First-principles data

KIBr2(11-20) surface [#166], 7.9 Å film | r2SCAN | E_surf 0.09 J/m²
Mg12PtIn3 [P4/mmm], neutral Pt interstitial, 32-atom cell | AM05 | mean density of states in a window of roughly ±0.4 eV centred on EF 0.403 states/eV per atom
SnCoTi [#194], neutral Co-site vacancy, 36-atom cell | mBEEF | mean density of states in a window of roughly ±0.4 eV centred on EF 0.827 states/eV per atom
ZrTiCrN3 [#107], B-for-N substitution (next to 4 Cr, 1 Ti and 1 Zr), 1 in 15 | PET-OMat-S (machine-learned potential) | substitutional energy 1.52 eV